Calculated properties

With r²SCAN+rVV10, we obtain for CsBi2CuS4 (space group C2/m) a density of 5.85 g/cm³ and a cohesive energy of 3.40 eV/atom.

With the learned potential PET-MAD, at its own relaxed structure and not DFT's, we obtain for Sr3Zr2O9 (space group Cmc21) a volume in a learned potential, at its own relaxed structure of 13.44 Å³ per atom, a formation energy in a learned potential, at its own relaxed structures of -2.985 eV per atom and an energy above rivals in a learned potential, at its own relaxed structures of 49 meV per atom.

With r²SCAN+U, we obtain for Na3Ni4O8 (space group P2/m, #10) a volume of 10.2 Å³ per atom.

With r²SCAN+U, we obtain for LiMnVO5 (space group P-6) a calculated band gap of 2.17 eV.

With r²SCAN+rVV10, we obtain for KZn2(BO3)Cl2 (space group R32) a net moment of 0.00 μB per atom.

With r²SCAN, we obtain for lithium gallium oxide (space group P4_12_12, #92) a density of 4.05 g/cm³, an energy above competing phases of 17 meV/atom and a cohesive energy of 4.72 eV/atom. Experimentally, LiGaO2 (phase not stated) has a density of 4187 kg/m³ (single crystal, orthorhombic 2mm).

With r²SCAN, we obtain for CoPd2Te2 (space group Ibam, #72) a density of 9.53 g/cm³, an energy above competing phases of 72 meV/atom, a cohesive energy of 3.72 eV/atom and a states at Fermi level of 0.39 per eV per atom.

Calculations on Ba2O6PoTi (space group R-3, #148) with r²SCANh yield a net moment of 0.00 μB per atom.

With GGA-PBEsol, we obtain for Li4SiS4 (space group P42/nmc) a density of 1.79 g/cm³. In the lab, Li4SiS4 (orthorhombic, Pnma) shows a density of 1.864 g/cm³ (calculated from X-ray cell).

With GGA-PBE, we obtain for thiospinel iron chromium sulfide a net moment of 0.29 μB per atom. In experiments on it, the saturation moment per atom is 0.214 μB (spinel).

Calculations on InNa5Se4 (space group C2/c, #15) with r²SCAN yield a net moment of 0.00 μB per atom.

Calculations on elpasolite-type K2NaGaF6 (space group Fm-3m) with r²SCAN+rVV10 yield an energy of formation of -3.13 eV per atom.